Computed values

Compound  Symmetry  Functional  Result
ZnNiRhLa  R3m  DFT-r2SCAN  mean density of states in a window of roughly ±0.2 eV centred on EF 0.601 states/eV per atom; mean Fermi velocity ⟨vF⟩ 4.494 10⁵ m/s; orientationally averaged unscreened plasma frequency 4.489 eV; free-carrier plasma energy in the ab plane 5.009 eV; ωp ∥ c 3.208 eV; orientationally averaged ρλ figure of merit 12.52 10⁻¹⁶ Ω m²
Al₇Ru  Cmmm  HSE12  mean density of states in a window of roughly ±0.2 eV centred on EF 0.302 states/eV per atom